| crystal | space group | system | functional | remark | vacuum work function [eV] |
|---|---|---|---|---|---|
| NiCu intermetallic | P4/nmm | (001) surface plane, 21.1 Å slab | WC | - | 4.6 |
| zirconium tin selenide ZrSnSe4 | - | sheet | GGA-PBEsol | doubtful | 5.8 |
| ZnGePAs | R3m | (11-20) surface plane, 5.9 Å slab | GGA-PBEsol | - | 5.2 |
| Ca2N | - | (11-20) film, about 9 Å thick, with Ba for the outermost Ca | GGA-PBEsol | - | 2.0 |
| cobalt nickel silicide CoNiSi4 | C2/m | (001) surface plane, 19.3 Å slab | GGA-PBEsol | - | 5.1 |
| CaSb2 | P21/m | (010) surface, 8.6 Å film | PW91 | - | 3.9 |
| ordered Zr0.5Ti0.5Si | Pmc2_1 | (010) surface plane, 15.4 Å slab | GGA-PBE | - | 3.8 |
| tantalum silicide Ta2Si | - | (101) film, with a thickness of about 10 Å | DFT-LDA | - | 4.0 |
| ordered WTe0.75S1.25 | - | sheet | r²SCAN | doubtful | 5.2 |
| WAl2 intermetallic | Cmmm | (100) surface plane, 5.5 Å slab | optB88-vdW | - | 4.3 |
| NiCu2 intermetallic | C2/m | (100) surface plane, 15.2 Å slab | GGA-PBE | - | 4.4 |
| MnP-type PtGe | - | (001) surface plane, 12.3 Å slab | DFT-LDA | - | 4.8 |